DFT results

With HSE06@PBE, we obtain for a two-dimensional crystal of YBi₂SbS₆ [Cm, no. 8] (2-layer-thick film) a theoretical E_g (direct) of 1.690 eV. With HSE06@PBE, we obtain for ZrGeO₄ [Cmmm, no. 65] a theoretical band gap of 3.1 eV. With PW91, we obtain for the (010) surface of CdAs [Pbca] (11.7 Å film) a theoretical E_g (direct) of 0.539 eV. Calculations on the (100) surface of Bi2Se3 [Pnma] (17.5 Å film) with r2SCAN+rVV10 yield an IP of 5.5 eV. Calculations on the PbGeCSi (112̄0) surface [R3m, no. 160] (5.7 Å thin film) with PET-OMat-S (machine-learned potential) yield a surface energy γ of 0.9 J m-2. Calculations on a (112̄0) thin film of ordered In₀.₅Ga₀.₅N (approximately 8 Å thick, indexed in the unit cell of the ordered structure) with DFT-PBEsol yield an electron affinity χ of 4.7 eV. Calculations on the Cd₂ZnS₂Se (112̄0) surface [P3m1, no. 156] (8.3 Å thin film) with DFT-PBE yield an electron affinity χ of 4.2 eV. With SevenNet-0 (machine-learned potential), we obtain for ZrW₃O₈ [P1, no. 1] (remark: doubtful: it relaxed to a cell whose proportions differ from the given one's by over 8%) a K_0 of 168 GPa.